Computed values

1. MgPtIn(100) (space group I4mm, tetragonal), 13.9 Å film: r2SCAN mean distance to the nearest neighbour 2.728 Å, distance between the film's outermost nuclei 12.42 Å, shortest distance between two atoms 2.655 Å
2. V$_3$W$_2$Al(110) (space group P4/mmm, tetragonal), 8.8 Å film: r2SCAN mean distance to the nearest neighbour 2.535 Å, distance between the film's outermost nuclei 7.328 Å, shortest distance between two atoms 2.454 Å